HSE06 gives F on O's site next to a vacancy of Zn in wurtzite ZnO (space group P63mc) (charge 0, spin 1/2, about C1 symmetry, nucleus: Zn with 4 O at 1.93 to 2.01 Å, 2.01 Å from the atom with the most spin) a quadrupole coupling constant of ⁶⁷Zn of 16.5 MHz, an EFG asymmetry (V_xx − V_yy)/V_zz of 0.10, a Voronoi spin population of the atom of 0.008 electrons, a s contribution to the site's PAW-sphere spin magnetisation of -0.005 electrons, a site-projected net spin of p character (PAW sphere) of -0.006 electrons and a N_d↑ − N_d↓ in the atom's PAW sphere of 0.019 electrons. DD-PBE0 on HSE06 geometries predicts that a Ga interstitial (Gaᵢ) in InGaZnO₄ (space group #10) (Ga and Zn ordered in rows, charge +2, spin 1/2, about Cs symmetry, nucleus: Zn with 5 O at 1.93 to 2.14 Å, 4.81 Å from the atom with the most spin, mean of 2 alike) (remark: this charge is never the stable one; the sign means little, as η is near 1) has a quadrupole coupling constant of ⁶⁷Zn of 17.8 MHz.